First-principles data

At the PBE+D3(BJ) level, a Br atom occupying a Se lattice site (Br_{Se}) (next to 3 Ti) in trigonal TiHfSe4 (P-3m1) (on 1 of 16 sublattice sites) shows an energy of substitution of -0.5 eV.
At the r2SCAN+D3(BJ) level, a Si atom occupying a Ga lattice site (Si_{Ga}) in CuPt-type GaInAs2 (on 1 of 7 sublattice sites) shows an energy of substitution of 1.6 eV.